DFT results

Compound; Symmetry; Functional; Calculated band-gap energy [eV]; lab value
Cd3Se2S; Cc; G0W0 with spin-orbit coupling; 1.81; -
wurtzite MgTe; P63mc; TASK; 4.80; band gap = 3.49 eV (β, wurtzite, direct)